## BaAu2GaSn in I-4m2, #119
DFT (r2SCAN) results
ε_1 at 633 nm: -5.4
ε″(633 nm): 18

## Ba2NiZn3Ge4 in P-4m2, #115
DFT (r2SCAN) results
ε_1 at 633 nm: 3.7
ε″(633 nm): 13

## ZrTi2InB in P4/mmm, #123
DFT (r2SCAN) results
ε_1 at 633 nm: 17
ε″(633 nm): 22

## ZnIn5Se8 in F-43m
r²SCAN+rVV10 results
ε_1 at 633 nm: 7.8
ε″(633 nm): 0.52

## BiP in C2/m, #12
r²SCAN+rVV10 results
ε_1 at 633 nm: 8.5
ε″(633 nm): 19

## Pd3Zn in P63/mmc
DFT (r2SCAN) results
ε_1 at 633 nm: -6.9
ε″(633 nm): 17

## YPt2Cu2 in I4/mmm, #139
DFT (r2SCAN) results
ε_1 at 633 nm: -1.7
ε″(633 nm): 21

## HfPd9Ga2 in P4/mmm
DFT (r2SCAN) results
ε_1 at 633 nm: 8.0
ε″(633 nm): 31

## Ba2In3Ge2 in C2/m
DFT (r2SCAN) results
ε_1 at 633 nm: -6.2
ε″(633 nm): 21

## CaRhZn11 in C2/m, #12
DFT (r2SCAN) results
ε_1 at 633 nm: -13
ε″(633 nm): 19

## IrPt3Si4 in Pm, #6
DFT (r2SCAN) results
ε_1 at 633 nm: 13
ε″(633 nm): 12

## CaPt3O4 in Pm-3n, #223
DFT (r2SCAN) results
ε_1 at 633 nm: 3.6
ε″(633 nm): 11

## BaAu2Ga6 in P4/mmm
DFT (r2SCAN) results
ε_1 at 633 nm: -9.7
ε″(633 nm): 21

## Ca3Cu3Ga8 in C2/m
DFT (r2SCAN) results
ε_1 at 633 nm: -14
ε″(633 nm): 23

## Y2Ni2Te in P-6m2
DFT (r2SCAN) results
ε_1 at 633 nm: 4.4
ε″(633 nm): 12

## TaNi2Zn in Fm-3m
DFT (r2SCAN) results
ε_1 at 633 nm: 16
ε″(633 nm): 18

## Ta3VCr8 in P3m1, #156
DFT (r2SCAN) results
ε_1 at 633 nm: 11
ε″(633 nm): 40

## TiNb2Zn6 in P6/mmm, #191
DFT (r2SCAN) results
ε_1 at 633 nm: 0.98
ε″(633 nm): 21

## Y8Sn3Te4S in R-3m, #166
r²SCAN+rVV10 results
ε_1 at 633 nm: 5.4
ε″(633 nm): 9.7

## VNi2Rh in Pmmn
DFT (r2SCAN) results
ε_1 at 633 nm: 1.6
ε″(633 nm): 54

## BaIr2Al2 in P4/nmm, #129
DFT (r2SCAN) results
ε_1 at 633 nm: 0.92
ε″(633 nm): 22

## Y3Rh7As4 in C2/m
DFT (r2SCAN) results
ε_1 at 633 nm: 2.4
ε″(633 nm): 23

## Y5Sc4 in P63/mcm, #193
DFT (r2SCAN) results
ε_1 at 633 nm: 0.50
ε″(633 nm): 21

## La2Rh3IrSi4 in P-4m2, #115
DFT (r2SCAN) results
ε_1 at 633 nm: 2.6
ε″(633 nm): 15